Computed values

## 1T-TiSeS [P3m1]
r2SCAN+rVV10 results
formation energy per atom: -1.41 eV per atom

## PdPrKO3 [C2/m]
DFT (PBE) results
formation energy per atom: -1.90 eV per atom

## Ni6MoO8 [Fm-3m]
r2SCAN+U results
formation energy per atom: -1.29 eV per atom

## Li4BeZnGe2 [P-6m2]
DFT (r2SCAN) results
formation energy per atom: -0.33 eV per atom